{"formula": "lone Mn ad-atom on Cu(110)", "xc": "transition-state theory on PBEsol with r²SCAN+rVV10's prefactor", "remark": "the same calculation in r2SCAN+rVV10 missed its lab check on barriers; the prefactor is assumed, and may be tenfold off", "rate per path of exchange with a surface atom (25 °C) [s⁻¹]": 1.5e+08, "rate per path of exchange with a surface atom (100 °C) [s⁻¹]": 9.8e+08, "rate per path of exchange with a surface atom (250 °C) [s⁻¹]": 8.7e+09, "rate per path of exchange with a surface atom (400 °C) [s⁻¹]": 2.9e+10}
{"formula": "single Ru atom adsorbed on a pseudomorphic Co bilayer on Rh(111)", "xc": "transition-state theory on PBEsol", "remark": "not checked against measurements; it's partly embedded in the top layer; functionals disagree on its spin; the added element's arrangement is assumed; the prefactor is assumed, and may be tenfold off", "rate per path of exchange with a surface atom (25 °C) [s⁻¹]": 2e+06, "rate per path of exchange with a surface atom (100 °C) [s⁻¹]": 3.6e+07, "rate per path of exchange with a surface atom (250 °C) [s⁻¹]": 1e+09, "rate per path of exchange with a surface atom (400 °C) [s⁻¹]": 6.3e+09}